First-principles data

At the r²SCAN+rVV10 level, C₈H₂₂CeCl₃O₃ in P-1 shows a bulk modulus B0 of 12 GPa.

At the r²SCAN level, ZrTaNbIr in F-43m shows a bulk modulus B0 of 206 GPa.

According to r²SCAN, Li2PtIn in F-43m has a bulk modulus B0 of 81 GPa.

At the r²SCAN+rVV10 level, C₁₂H₂₄Br₂N₆S₃Zn in R3 shows a bulk modulus B0 of 16 GPa.

At the r²SCAN level, Ca₃InO in Pm-3m shows a bulk modulus B0 of 54 GPa.

At the r²SCAN level, NbVNi in Amm2 shows a bulk modulus B0 of 208 GPa.

According to r²SCAN, LaIr in Cmcm has a bulk modulus B0 of 93 GPa.

At the r²SCAN level, MgWFe₄ in F-43m shows a bulk modulus B0 of 153 GPa.

According to r²SCAN, Eu₂H₃Cl in P-3m1 has a bulk modulus B0 of 44 GPa.

At the r²SCAN level, TiMnIr₂ in P4/mmm shows a bulk modulus B0 of 234 GPa.

At the r²SCAN+rVV10 level, C₁₁H₁₉ClNNbOSi in P-1 shows a bulk modulus B0 of 10 GPa.

According to r²SCAN+U, CaNiPd₃O₈ in R-3m has a bulk modulus B0 of 86 GPa.

At the r²SCAN+rVV10 level, La₃SnSb in Cmmm shows a bulk modulus B0 of 54 GPa.

At the r²SCAN level, Ba₂AuZn₇ in P-4m2 shows a bulk modulus B0 of 46 GPa.

According to r²SCAN, SmCuTeS in Pbca has a bulk modulus B0 of 71 GPa.

At the r²SCAN level, Ca₂MgRh₄Ge₃ in P-4m2 shows a bulk modulus B0 of 118 GPa.

According to r²SCAN, CaYMg6 in Amm2 has a bulk modulus B0 of 37 GPa.

At the r²SCAN level, HfPt₇Si₂ in I4/mmm shows a bulk modulus B0 of 238 GPa.

According to r²SCAN, Sc₂MgAu₂ in P4/mbm has a bulk modulus B0 of 95 GPa.

At the r²SCAN level, TaRhZn in P6₃/mmc shows a bulk modulus B0 of 213 GPa.

According to r²SCAN, PdAg₅Au₄ in P4/mmm has a bulk modulus B0 of 130 GPa.

According to r²SCAN, TaFeRhPt in Pmmm has a bulk modulus B0 of 247 GPa.

At the r²SCAN level, Ca₂MgAl₂Si₃O₁₂ in P1 shows a bulk modulus B0 of 134 GPa.

At the r²SCAN level, BaMg₂Ag₂Ga₂ in R-3m shows a bulk modulus B0 of 49 GPa.